When lithium yttrium iodide (LiYI4) (C2/m) is calculated with PET-MAD-S 1.6+D3(BJ) (machine-learned potential), the mean atomic volume is 36.4 Å³/atom.